DFT results

With scalar-relativistic r²SCAN, we obtain for the Cl–Bi pair (neutral atoms, isolated) (lowest electronic state found, unrestricted calculation) a net number of unpaired spins (1.4 Å apart) of 2, a net number of unpaired spins (1.5 Å apart) of 2, a net number of unpaired spins (1.6 Å apart) of 2, a net number of unpaired spins (1.8 Å apart) of 2, a net number of unpaired spins (2 Å apart) of 2 and a net number of unpaired spins (2.2 Å apart) of 2.